Formula	System	Theory	Work function φ [eV]
calcium disilicide	(11-20)-cut slab, about 8 Å thick, with Cd for the outermost Ca	DFT-PBEsol	4.85